At the r2SCAN level, a Ge dangling bond (backed by two Si and one Ge) with added OH near the interface of SiO2 on relaxed Si0.25Ge0.75(001) (within Si₀.₂₅Ge₀.₇₅, 1.4 Å from interface no. 1) (remark: one site in one model; the site was built around H, so may be tight; a lower structure may be missing; its depth differs with its charge; not checked against measurements) shows a passivation reaction energy (negative = exothermic) with O₂ and H₂ molecules as reservoirs, E_F at mid-gap of Si₀.₂₅Ge₀.₇₅ of -3.16 eV and a ΔE_pass for H₂O → 1/2 H₂ passivation (exothermic < 0), E_F at midgap of Si₀.₂₅Ge₀.₇₅ of -0.67 eV.